Within DFT-PBEsol, Cs2Bi2V2WO12 (space group C2/c) is found to have a net spin moment of 0.00 μ_B/atom.

K6Ta3Nb3O12(BO3)4 (space group Pm) was studied in DFT-r2SCAN, where its crystallographic density Dx equals 4.68 g/cm^3, its decomposition energy (negative if stable) equals 0 meV atom⁻¹ and its cohesive energy equals 6.34 eV per atom.

Within PBEsol, with independent particles, W3Re2C2N (space group P-6m2) (gap: HSE06, wavelength: 365, period: 100, width: 30, height: 150) is found to have a film refractive index at 365 nm of 4.14 and an optical constant k of the film at 365 nm of 2.72.

As measured, Fe2O3 (haematite, R-3c) has a size of the birefringence of 0.28 (at 589 nm). As measured, Fe2O3 (trigonal, R-3c) has a refractive index of 3.042 (293 K). Within an independent-particle absorption spectrum (r2SCAN+U, shifted to HSE06's gap), Rh2O3(II)-type Fe2O3 (space group Pbcn) (gap: HSE06, wavelength: 193, thickness: 500) is found to have a theoretical absorption onset relative to the band gap of 0.11 eV, an index of refraction n for 193 nm light of 1.95 and a birefringence value (Δn) at λ = 193 nm of 0.146.

ordered BeSe0.8S0.2 (space group P-4m2) (temperature: 300) was studied in Boltzmann equation in PET-MAD, on a structure that the potential relaxed and DFT didn't, where its directionally averaged lattice contribution to the thermal conductivity at 300 K (MLFF + BTE) equals 57.69 W m-1 K-1, its highest principal lattice thermal conductivity at 300 K from the Peierls–Boltzmann equation with a machine-learned force field equals 68.12 W m-1 K-1, its min. principal κL (300 K, BTE, MLIP) equals 36.84 W m-1 K-1, its lattice thermal conductivity anisotropy ratio κ_max/κ_min at 300 K (BTE, machine-learned potential) equals 1.85, its mean lattice contribution to the thermal conductivity at 300 K with all elements monoisotopic (Boltzmann equation, machine-learnt potential) equals 99.72 W m-1 K-1 and its average fractional linewidth Γ/ω at T = 300 K from the phonon BTE with an ML potential equals 0.21 %.

Within DFT-r2SCAN, the sodium palladium oxide Na4Pd2O (space group I4/mmm) is found to have a crystallographic density Dx of 4.73 g/cm^3, a decomposition energy (negative if stable) of 76 meV atom⁻¹, a cohesive energy of 2.78 eV per atom and an electronic density of states at the Fermi level N(EF) of 0.18 per eV per atom.

Within DFT-r2SCAN, defect chalcopyrite CdAl2S4 (space group I-4) is found to have a high-frequency dielectric constant ε∞ (r2SCAN) of 4.71.

Within TASK, MgZnNBr (space group Pna2_1) is found to have an excess of the minimum direct energy gap over Eg (DFT, TASK functional) of 0.00 eV.